DFT results

NiPdO3 in No. 44 / HSE06 / calculated smallest direct band-gap energy Eg,dir 1.14 eV
CrF4 in No. 109 / r2SCAN+U / net spin moment 0.0 μ_B/atom
La2Cu3AuGe4 in No. 115 / r2SCAN / absorption cross section per particle volume (C_abs/V) for a small sphere immersed in water, 400 to 700 nm 15 μm²/μm³ / absorption cross section per particle volume (C_abs/V) for a small sphere immersed in water, 700 to 1350 nm 7.2 μm²/μm³
C6H4O2NBr in No. 2 / r2SCAN+rVV10 / EFG tensor eigenvalue Vzz for N -2.50 ×10²¹ V/m² / N-site field-gradient asymmetry parameter 0.06 / magnitude of the N quadrupole coupling constant 1.24 MHz / highest nuclear quadrupole resonance frequency of nitrogen 0.947 MHz / EFG tensor eigenvalue Vzz for Br 74.9 ×10²¹ V/m² / Br-site field-gradient asymmetry parameter 0.15
Ag3ZnGa in No. 12 / r2SCAN / average Ag Bader charge -0.14 e / average Zn Bader charge 0.21 e / average Ga Bader charge 0.20 e
RbRh2BiSb in I4mm / r2SCAN+rVV10 / average Rb Bader charge 0.74 e / average Rh Bader charge -0.44 e / average Bi Bader charge 0.06 e / average Sb Bader charge 0.08 e
RbCa2Ta3O10 in No. 123 / r2SCAN / modulus of elasticity in shear 35.7 GPa / Young's modulus 95.9 GPa / Poisson ratio (ν) 0.35 / ρ 6.27 g/cm3 / hydrostatic bulk modulus 94.5 GPa / A^U 18
DyCrO4 in I4122 / r2SCAN+U / average Bader volume of Dy 12.8 Å^3 / average Bader volume of Cr 7.6 Å^3 / average Bader volume of O 14.6 Å^3
NaTlZrF6 in No. 163 / HSE06 / calculated smallest direct band-gap energy Eg,dir 6.75 eV / calculated fundamental gap including spin–orbit effects 6.47 eV / calculated direct band gap with SOC 6.47 eV
Li4RaB2N4 in No. 15 / r2SCAN / EFG tensor eigenvalue Vzz for Ra -28.7 ×10²¹ V/m² / Ra-site field-gradient asymmetry parameter 0.02 / EFG tensor eigenvalue Vzz for B -3.56 ×10²¹ V/m² / B-site field-gradient asymmetry parameter 0.02 / magnitude of the B quadrupole coupling constant 3.49 MHz / highest nuclear quadrupole resonance frequency of boron 1.75 MHz
Na3Ag5Cl8 in R-3m / r2SCAN / ΔHf -1.2 eV atom⁻¹
V2MoCr8 in No. 12 / r2SCAN / modulus of elasticity in shear 97.2 GPa / Young's modulus 229 GPa / Poisson ratio (ν) 0.18 / ρ 7.02 g/cm3 / hydrostatic bulk modulus 119 GPa / A^U 0.32
Ag5In2O6 in P-31m / r2SCAN / bulk elastic modulus 126 GPa
antiperovskite Y3SnC / r2SCAN / bulk elastic modulus 87 GPa
Cs2PdSe8 in No. 142 / r2SCAN+rVV10 / electron density-of-states effective mass 1.6 m0 / Nc at room temperature 5.3e+19 cm⁻³ / ΔE to next CB 0.00 eV / effective mass (holes) 1.9 m0 / effective hole mass for density of states calculations 3.4 m0 / NV (300 K) 1.6e+20 cm⁻³
Sc2WRu5B2 in No. 127 / r2SCAN / Sc 3d contribution to N(EF) in states per eV per Sc atom 0.38 / W 5d contribution to N(EF) in states per eV per W atom 0.37 / Ru 4d contribution to N(EF) in states per eV per Ru atom 0.71 / B 2p contribution to N(EF) in states per eV per B atom 0.24